First-principles data

formula  system  method  remark  result
amorphous In-Ga-O with In:Ga = 2:1  O atom (bonded to 2 In and 2 Ga at 1.82 to 2.22 Å), defect-free, quenched sample 2  r²SCAN with semicore states  such values missed their lab check; a learned potential made the glass  quadrupole coupling C_Q of ¹⁷O -2.54 MHz
amorphous In-Ga-O with In:Ga = 3:1  O atom (bonded to 2 In and 1 Ga; 2.99 Å from the defect) at interstitial H (charge -1; as H on metal; nearest metals In at 1.9 Å, In at 2.0 Å, Ga at 2.8 Å, Ga at 3.2 Å and In at 3.4 Å)  DFT-r2SCAN  such values missed their lab check; a learned potential made the glass; usually not the lowest form at this charge  quadrupole coupling C_Q of ¹⁷O 5.60 MHz; field-gradient asymmetry η 0.07
amorphous In-Ga-Zn oxide (In:Ga:Zn = 2:1:2)  O atom (bonded to 3 In; 2.79 Å from the defect) at interstitial H (charge -1; as H on metal; nearest metals Ga at 1.7 Å, In at 1.9 Å, In at 3.0 Å, Ga at 3.0 Å and In at 3.2 Å)  DFT-r2SCAN  such values missed their lab check; a learned potential made the glass; usually not the lowest form at this charge  quadrupole coupling C_Q of ¹⁷O 3.63 MHz; field-gradient asymmetry η 0.79
amorphous InGaZnO_x (In/Ga/Zn molar ratio 2/3/1)  O atom (bonded to 2 In and 1 Ga at 1.86 to 2.12 Å), defect-free, quenched sample 2  DFT-r2SCAN  such values missed their lab check; a learned potential made the glass  quadrupole coupling C_Q of ¹⁷O 5.20 MHz; field-gradient asymmetry η 0.73
low-density a-InGaZnO$_{4}$ (ρ = 5.53 g/cm³)  O atom (bonded to 1 In, 1 Ga and 1 Zn; 2.70 Å from the defect) at an O vacancy (charge +2; the missing O was bonded to 2 In, 1 Ga and 1 Zn; nearest metals Ga at 2.2 Å, In at 2.3 Å, In at 2.6 Å, Zn at 3.7 Å and Zn at 3.7 Å)  DFT-r2SCAN  such values missed their lab check; a learned potential made the glass; includes a lasting rearrangement of the glass  quadrupole coupling C_Q of ¹⁷O 5.47 MHz; field-gradient asymmetry η 0.42
amorphous InGaZnO_x (In/Ga/Zn molar ratio 1/1/4)  O atom (bonded to 2 In, 1 Ga and 1 Zn; 3.74 Å from the defect) at interstitial H (charge -1; as a hydroxyl; nearest metals Ga at 2.5 Å, Zn at 2.6 Å, Zn at 2.6 Å, In at 2.6 Å and Zn at 2.7 Å)  HSE06 on r²SCAN geometries  such values missed their lab check; a learned potential made the glass; it may ionize in a larger cell; metals trap two of the electrons, and in HSE06 such forms are almost never as stable as charge +1  quadrupole coupling C_Q of ¹⁷O 1.99 MHz
amorphous InGaZnO_x (In/Ga/Zn molar ratio 5/1/3)  O atom (bonded to 2 In and 2 Zn at 1.99 to 2.23 Å) (the higher in coupling of 2 such), defect-free, quenched sample 4  LAK on r²SCAN geometries  such values missed their lab check; a learned potential made the glass  quadrupole coupling C_Q of ¹⁷O 2.75 MHz
amorphous In-Zn-O with In:Zn = 1:1  O atom (bonded to 2 In and 2 Zn; 3.60 Å from the defect) at interstitial H (charge +1; as a hydroxyl; nearest metals Zn at 2.2 Å, Zn at 2.3 Å, In at 2.4 Å, Zn at 2.8 Å and In at 2.9 Å)  LAK on r²SCAN geometries  such values missed their lab check; a learned potential made the glass  quadrupole coupling C_Q of ¹⁷O 1.32 MHz
amorphous InGaZnO_x (In/Ga/Zn molar ratio 1/1/2)  O atom (bonded to 2 Ga and 1 Zn at 1.84 to 2.15 Å), defect-free, quenched sample 3  HSE06 on r²SCAN geometries  such values missed their lab check; a learned potential made the glass  quadrupole coupling C_Q of ¹⁷O 5.15 MHz
In$_{2}$O$_{3}$ in the amorphous phase  O atom (bonded to 4 In at 2.08 to 2.29 Å), defect-free, quenched sample 4  DFT-r2SCAN  such values missed their lab check; a learned potential made the glass  quadrupole coupling C_Q of ¹⁷O -2.83 MHz; field-gradient asymmetry η 0.58
amorphous In-Ga-Zn oxide (In:Ga:Zn = 4:2:3)  O atom (neighbours Zn at 2.04 Å (which has 3 O), Zn at 2.08 Å (4 O), In at 2.19 Å (6 O), In at 2.22 Å (6 O); 2.57 Å from the defect) at an O vacancy holding one H (charge -1; as H on metal; the missing O was bonded to 2 In and 2 Zn; nearest metals Zn at 1.8 Å, Zn at 1.9 Å, In at 2.1 Å, In at 2.5 Å and Zn at 3.6 Å)  HSE06 on r²SCAN geometries  such values missed their lab check; a learned potential made the glass; it may ionize in a larger cell; metals trap two of the electrons, and in HSE06 such forms are almost never as stable as charge +1; the sign means little, as η is near 1  quadrupole coupling C_Q of ¹⁷O 2.04 MHz; field-gradient asymmetry η 0.91
amorphous InGaZnO_x (In/Ga/Zn molar ratio 3/1/1)  O atom (bonded to 4 In; 3.00 Å from the defect) at an O vacancy holding two H (charge 0; as two H on metals; the missing O was bonded to 2 In and 2 Zn; nearest metals Zn at 1.9 Å, In at 2.2 Å, Zn at 2.5 Å, In at 2.5 Å and Zn at 3.0 Å)  HSE06 on r²SCAN geometries  such values missed their lab check; a learned potential made the glass  quadrupole coupling C_Q of ¹⁷O 1.64 MHz